Computed values

* As1 La1 Se1 Sr1 [R3m, rhombohedral]: r2SCAN+rVV10 bulk modulus 56 GPa
* Au3 La2 Sn1 [Pmm2, orthorhombic]: r2SCAN bulk modulus 78 GPa